Simulation summary

formula; space group; case; theory; remark; result
gas-phase abstraction Ir(acac)3 + CH3 → Ir(CH3C(O)CHC(CH2)O)(acac)2 + CH4; -; acac: acetylacetonate; transition-state theory with Eckart tunneling on ωB97M-V//ωB97X-D3(BJ); not checked against measurements; "log10(k∞/cm³ molecule⁻¹ s⁻¹) at 100 °C -17.8; log10(k∞/cm³ molecule⁻¹ s⁻¹) at 200 °C -16.9; log10(k∞/cm³ molecule⁻¹ s⁻¹) at 300 °C -16.2; log10(k∞/cm³ molecule⁻¹ s⁻¹) at 400 °C -15.7"
Si0.5Ge0.5(100)-(2×1), with one H on each dimer atom; -; "Si atom (in SiH3; bonded to 3 H, and to Si of the surface) of the adsorbed product of the step Si-H* + SiH3(NiPr2) → Si-SiH3* + HNiPr2, coverage 0.82 per nm²"; HSE06 ΔSCF on r2SCAN+rVV10 geometries; "its lab check passed, but had no case like this; one random arrangement of the alloy; the product may have lower forms"; "Si 2p3/2 core ionization energy (relative to the vacuum level of the surface with no adsorbate, calibrated using one experimental peak) 104.78 eV; Si 2p3/2 core-level shift with respect to the substrate line 0.78 eV"
NiCl2(10-14) with one added NiCl2 unit; -; reaction Ni* + 2 Cl* + 2 THF(g) → NiCl2(THF)2(g) at the added Ni atom (originally bonded to 4 Cl), 1.44 nm² cell; RPBE//r2SCAN+rVV10; "not checked against measurements; its electronic state is in doubt"; overall ΔE per removed atom -0.30 eV
monoclinic YAl3N4; Cm; Rh replacing Al, ordered alloy, Wyckoff position 2a, coordinated by 4 N at an average distance of 1.95 Å; r2SCAN with HSE06 band edges; "less sure for a partly filled d or f shell; the host's gap may be too narrow"; "(2+/+) charge transition level above the VBM 0.75 eV; (2+/+) charge transition level below the CBM 2.96 eV; (+/0) charge transition level above the VBM 1.50 eV; (+/0) charge transition level below the CBM 2.21 eV; (0/-) charge transition level above the VBM 2.33 eV; (0/-) charge transition level below the CBM 1.38 eV"
atomic nitrogen incorporated interstitially just below the Sc-terminated (010) facet of ScSi; -; a, b, c with c < a < b, 1.7 atoms of N per nm², most favourable site 2.15–4.3 Å beneath the surface; BEEF-vdW on rescaled rev-vdW-DF2 geometries; "the same calculation in rev-vdW-DF2 missed its lab check on pure metals; run without spin, though it may be magnetic"; reaction energy ΔE for NH3(g) → absorbed N + 3/2 H2(g) (ΔE < 0 exothermic) 0.04 eV
clean (110) surface of molybdenum; -; "surface Mo atom (bonded to 10 Mo, and to Ta of the adsorbate; level with the adsorbate-free surface's top heavy atom) beside intact adsorbed Ta(NtBu)(NEt2)3, coverage 0.65 × 10¹⁴ cm⁻²"; RPBE ΔSCF on r2SCAN+rVV10 geometries; its lab check passed, but had no case like this; "binding energy of the Mo 3d5/2 photoemission line (zero at the Fermi level, calibrated using one measured line) 227.57 eV; Mo 3d5/2 core-level shift with respect to the substrate line -0.33 eV"
C2/m β-Ga2O3 with 1.67% Tl substitution on the Ga sublattice (6.3×10²⁰ dopants/cm³); -; neutral dopants periodically arranged on Cs sites with 6-fold oxygen coordination, undoped lattice constants from r2SCAN, SOC omitted; LAK on r2SCAN geometries; "not checked against measurements; another form is close in energy, and other methods may prefer it"; number of free charge carriers in the host bands per impurity atom 0.00
amorphous In-Ga-Zn-O (In:Ga:Zn = 4:1:1); -; "O atom (bonded to 3 In; 2.72 Å from the defect) at an O vacancy holding two H (charge 0; as two H on metals; the missing O was bonded to 4 In; nearest metals In at 2.1 Å, In at 2.2 Å, In at 2.3 Å, In at 2.4 Å and Ga at 3.2 Å)"; r²SCAN; "such values missed their lab check; a learned potential made the glass"; "¹⁷O QCC (C_Q) 5.62 MHz; asymmetry parameter η of the electric field gradient tensor 0.20"
amorphous In-Ga-Zn-O (In:Ga:Zn = 1:3:6); -; "O vacancy holding one H (charge 0; as H on metal; the missing O was bonded to 1 In, 2 Ga and 1 Zn; nearest metals Zn at 1.7 Å, Ga at 1.9 Å, Ga at 2.3 Å, In at 2.7 Å and Ga at 3.2 Å)"; LAK on r2SCAN geometries; "not checked against measurements; a learned potential made the glass; it may ionize in a larger cell; this form is never the stable one in HSE06"; "In, Ga and H hyperfine-induced ESR width (SD of the full spectrum about its centre) 96.8 mT; second-moment width √M2 of the full In, Ga and H ESR hyperfine envelope omitting the nucleus with the largest share of M2 33.3 mT; spin PR (fraction of the ~150-atom supercell) 0.047"
magnesium oxide; -; Fe replacing Mg, charge 0, spin 2, about C2h symmetry, nucleus: Fe with 6 O at 2.12 to 2.15 Å, part of the defect and with the most spin; PBEsol on HSE06 geometries; -; atomic spin population (Voronoi partitioning) 3.530 electrons
SiH3Cl(ads) on C54-TiSi2(111) (Si-term., 5.9 I/nm² preadsorbed); -; cell cross-section 1.36 nm^2; rev-vdW-DF2; the layer has a lower arrangement that the search missed; "Bader charge on the adsorbate (net) -0.03 e; adsorbate-induced work function change 0.13 eV; largest harmonic frequency of the adsorbed species 2197 cm^-1"
gaseous Ru(cod)(CO)3; -; name: tricarbonyl(1,5-cyclooctadiene)ruthenium; binary-encounter-Bethe (BEB) theory on G0W0 levels//ωB97X-D3(BJ); not checked against measurements; "total ionisation cross section σ_ion for 50 eV electrons 34.5 Å²; total ionisation cross section σ_ion for 70 eV electrons 36.8 Å²; total ionisation cross section σ_ion for 100 eV electrons 36.2 Å²; total ionisation cross section σ_ion for 200 eV electrons 29.2 Å²; total ionisation cross section σ_ion for 500 eV electrons 17.4 Å²; total ionisation cross section σ_ion for 1000 eV electrons 10.6 Å²"
trigonal ditantalum nitride; P-31m; Br hopping between interstitial positions, slowest direction, parallel to [001]; r2SCAN + harmonic transition-state theory; "not checked against measurements; the lowest interstitial has a host atom off its site, which may take a high barrier to reach; in the undisturbed crystal it would dissolve less, bind to vacancies more strongly and perhaps move faster; the small cell strains the interstitial, raising its energy; the small cell strains the saddle, raising its energy; most of the impurity would be trapped at vacancies, so a measured diffusivity would be lower; reaching this path from the most stable site may cost more"; "log10 of the diffusion coefficient in m²/s at 100 °C -37.7; log10 of the diffusion coefficient in m²/s at 400 °C -24.0; log10 of the diffusion coefficient in m²/s at 800 °C -17.6; activation energy for diffusion from the Arrhenius slope at 400 °C 2.27 eV; log10 of the diffusion pre-exponential factor D0 (m²/s) at 400 °C -7.0"
amorphous gallium-zinc oxide (2:1 Ga:Zn); -; O atom (neighbours Ga at 1.84 Å (which has 4 O), Ga at 1.87 Å (4 O), Ga at 1.95 Å (5 O)), defect-free, melt-quenched sample 4, broadened by 1 eV, energy scale aligned to the experimental peak of ZnO; r2SCAN with half a core hole; "not checked against measurements; a learned potential made the glass"; "σ_peak (O K-edge absorption, 1st of 4 peaks) 0.95 Mb; O K-edge absorption cross section at the 2nd of 4 peaks 0.97 Mb; maximum cross-section of the 3rd of 4 peaks in the O K-edge absorption spectrum 1.31 Mb; O K-edge absorption cross section at the 4th of 4 peaks 0.44 Mb"
clean TiN(100) surface; -; ordered monolayer of the carboxylic acid C8H8O2 (R-COOH → RCOO* + ½ H2, R = benzyl); BEEF-vdW on rev-vdW-DF2 geometries; this kind of calculation missed its lab check; most stable coverage by energy per molecule (among 3.2, 3.74 and 4.48) 3.20 molecules/nm²
Si2N2O; Cmc21; Al on Si's site next to B on Si's site, charge -1, spin 1/2, about C1 symmetry, nucleus: N with 3 Si at 1.72 to 1.74 Å, 2.85 Å from the atom with the most spin; r2SCAN on HSE06 geometries; in a test radical the isotropic part was over 25% off the all-electron value; "a_iso(¹⁴N) 4.89 MHz; ¹⁴N anisotropic hyperfine constant b (A∥ = a + 2b) 1.91 MHz"
the aqueous cleavage of the Ge-O bond of GeH(SiH3)2-OH (a cluster model of SiGe) by HF2⁻; -; 3 further explicit waters, etchant at 1 mol/L, associative path; ωB97M-V/SMD//B3LYP-D4; this method missed its lab check; "ΔGRC relative to isolated reactants (T = 25 °C) 20.7 kJ/mol; relative Gibbs energy of intermediate 1 (adduct, 25 °C, separated reactants = 0) 31.7 kJ/mol; ΔG(TS2, 2 H transfers) vs. separated reactants at 25 °C 43.8 kJ/mol; relative free energy at 25 °C of the adduct formed as the second intermediate, with the sum of the isolated reactants set to zero 18.4 kJ/mol; G_rel of the product complex (25 °C, reference: infinitely separated reactants) 3.2 kJ/mol"
cubic silicon carbide; F-43m; under uniaxial strain perpendicular to (110), in-plane lattice parameters fixed; r²SCAN; -; minimum eigenvalue of the acoustic tensor at 21% tensile strain 28.7 GPa
an extra C atom in amorphous Ru37Ta37N26; -; in one cell, at the most stable site, with nearby atoms Ru 2.05, Ru 2.12, Ta 2.13, Ru 2.16, Ta 2.29, Ta 2.29 Å away, without zero-point energy; r²SCAN; "not checked against measurements; a learned potential made the glass"; solution energy at the most stable site per atom, relative to diamond -0.23 eV
first transition state for Si–O bond cleavage in Si(OSiH3)F2-OSiH3 (SiO2 cluster model) by H3PO4 in water; -; "6 further explicit waters, etchant at 1 mol/L, associative path; at this point: Si-O forms and 2 H transfers"; B3LYP-D4/C-PCM; -; "internuclear distance of the scissile Si–O bond to the leaving group 1.627 angstrom; imaginary frequency magnitude 141 cm^-1; Si-O distance (forming bond) 2.278 angstrom; angle of the bond being formed to the leaving-group bond 81 °"
amorphous In-Ga-Zn-O (In:Ga:Zn = 1:4:1); -; "Ga atom (bonded to 4 O; to 5 O without the defect; 2.19 Å from the defect) at an O vacancy holding two H (charge +2; as one H on metal and a hydroxyl; the missing O was bonded to 2 Ga and 1 Zn; nearest metals Ga at 1.9 Å, Ga at 2.2 Å, Zn at 2.6 Å, Ga at 3.0 Å and Ga at 3.6 Å)"; LAK on r2SCAN geometries; "such values missed their lab check; a learned potential made the glass"; C_Q(⁷¹Ga) -32.9 MHz
clean (0001) surface of ruthenium; -; "surface Ru atom (bonded to 9 Ru, and to C of the adsorbate; level with the adsorbate-free surface's top heavy atom) beside intact adsorbed ZrCp(NMe2)3, coverage 0.99 × 10¹⁴ cm⁻²"; PBEsol ΔSCF on r2SCAN+rVV10 geometries; "its lab check passed, but had no case like this; partly dissociated, with a bond stretched by over 18%"; "binding energy of the Ru 3d5/2 photoemission line (zero at the Fermi level, calibrated using one measured line) 279.61 eV; Ru 3d5/2 core-level shift with respect to the substrate line -0.38 eV"
amorphous indium-gallium oxide (2:1 In:Ga); -; "Ga atom (bonded to 6 O; 3.80 Å from the defect) at an O vacancy (charge 0; the missing O was bonded to 4 In; nearest metals In at 1.6 Å, In at 2.2 Å, In at 2.2 Å, In at 2.6 Å and In at 3.6 Å)"; r²SCAN; "such values missed their lab check; a learned potential made the glass"; "C_Q(⁷¹Ga) -15.8 MHz; asymmetry parameter η of the electric field gradient tensor 0.33"
amorphous Ga2O3; -; "O atom (bonded to 3 Ga; 3.20 Å from the defect) at an O vacancy holding two H (charge 0; as two H on metals; the missing O was bonded to 3 Ga; nearest metals Ga at 1.7 Å, Ga at 2.1 Å, Ga at 2.9 Å, Ga at 3.2 Å and Ga at 3.5 Å)"; r²SCAN; "not checked against measurements; a learned potential made the glass; with the core hole its sign may differ"; "ΔEB(O 1s, initial state) with respect to the pristine-film O average 0.24 eV; initial-state contribution to the O 1s binding energy shift, referenced to the same atom with no defect present 0.23 eV"